diffusion of the pair of substitutional Cu and a vacancy on Ru sites along the Σ7 (321)[-111] symmetric tilt grain boundary in CsCl-type RuAl; DFT (PBEsol) (remark: not checked against measurements); segregation energy referenced to the identical defect in bulk RuAl (negative values favor segregation): -1.47 eV